DFT results

Task: estimate the r²SCAN result for Ru2Rh3 [R-3m].
Answer: crystal density 12.43 g/cc, signed distance to the hull of all other phases (positive above) 5 meV atom⁻¹, cohesion energy 5.78 eV/atom and N(EF) 1.11 per eV per atom

Task: estimate the r²SCAN result for cubic antiperovskite Na3OI.
Answer: crystal density 3.46 g/cc, signed distance to the hull of all other phases (positive above) -1 meV atom⁻¹ and cohesion energy 2.89 eV/atom

Q: What does a learned potential, on slabs that it relaxed and DFT didn't give for KHf12B16Bi7 [Pm]?
A: The area-weighted surface energy of the Wulff shape (MLIP-relaxed slabs, no DFT relaxation) is 0.52 J m-2, the percentage area of the dominant form in the equilibrium habit, from slabs optimised with a machine-learned interatomic potential and not DFT is 80 %, the Wulff shape flatness (MLIP-relaxed slabs, no DFT relaxation) is 7.75, the Wulff shape elongation (MLIP-relaxed slabs, no DFT relaxation) is 1.01 and the sphericity Ψ of the Wulff construction from slabs optimized with a machine-learned interatomic potential and not with DFT is 0.50.

Task: estimate the r²SCAN result for the barium scandium indium oxide BaSc3InO2 [P4/nmm].
Answer: shear modulus G 27 GPa and E 67 GPa

Q: What does HSE give for Li2PoO4 [P4_122]?
A: The calculated minimum direct band gap is 2.59 eV.

Task: estimate the r2SCAN+rVV10 result for the neutral V_Ag defect in AgIn3TeSe4 [P1].
Answer: change in net magnetic moment per vacancy 1 μ_B

Task: estimate the r²SCAN result for the chromium titanium oxide CrTiO5 [Cc].
Answer: crystal density 3.17 g/cc, signed distance to the hull of all other phases (positive above) 28 meV atom⁻¹ and cohesion energy 5.55 eV/atom

Task: estimate the r²SCAN result for the nickel zirconium telluride NiZr3Te6 [P-31m].
Answer: highest magnetic moment on any atom 0.76 μ_B, magnetic polarization J 0.03 T, abs((N_↑ − N_↓)/(N_↑ + N_↓)) at EF 36 % and energy gain of the FM state over the most stable alternative spin configuration 9 meV per magnetic atom